Computed values

- Li<sub>2</sub>O(110) covered by Sn(100): r2SCAN+rVV10 with HSE06 band edges Schottky barrier height for electrons 3.69 eV
- Ga<sub>2</sub>AsSb(001) with a Ta<sub>2</sub>B overlayer: r2SCAN with HSE06 band edges (remark: this method failed its lab check) Schottky barrier height for electrons 0.16 eV, Schottky barrier height for holes 0.26 eV
- c-BN(110) with a Ba overlayer: r2SCAN with HSE06 band edges (remark: this method failed its lab check) Schottky barrier height for electrons 1.66 eV, Schottky barrier height for holes 4.12 eV
- ScNi5 on c-BN(001): r2SCAN with HSE06 band edges (remark: this method failed its lab check) Schottky barrier height for electrons 3.13 eV, Schottky barrier height for holes 2.65 eV